DFT results

crystal; symmetry; theory; volume per atom [Å^3/atom]
Zr2PdPt3Si4 (zirconium palladium platinum silicide); P-4m2; r2SCAN meta-GGA; 16.2
Ca6Mg2Rh intermetallic; Fm-3m; r2SCAN meta-GGA; 35.0
Hg3H2As2O8; C2/c; r2SCAN+rVV10; 13.3
F5Ge4O29Y14; P1; r2SCAN meta-GGA; 13.9
LaSn3Se6 (lanthanum tin selenide); P21/m; r2SCAN+rVV10; 27.0
Ti3Ir2Ga intermetallic; P4/mmm; r2SCAN meta-GGA; 15.4
Ca3Zn4P2 (calcium zinc phosphide); P-62m; r2SCAN meta-GGA; 19.2
Sc3Pd2PtIn3 intermetallic; P-62m; r2SCAN meta-GGA; 19.5
Tl2YAcSe4 (thallium yttrium actinium selenide); P2/m; r2SCAN+rVV10; 31.2
Mg2Ir5CuB2 (magnesium iridium copper boride); P4/mbm; r2SCAN meta-GGA; 12.7
Bi2CuO7S; C2/c; r2SCAN+U; 13.7
La3Rh3Bi4; I-43d; r2SCAN+rVV10; 25.6
K2Cu3InF12 (potassium copper indium fluoride); C2/m; r2SCAN meta-GGA; 14.9
Gd2O6S; C2/c; r2SCAN meta-GGA; 12.2
Ag2CuGeS4; I-4; r2SCAN meta-GGA; 20.7
NaNiCo2F8 (sodium nickel cobalt fluoride); Cmmm; r2SCAN+U; 11.7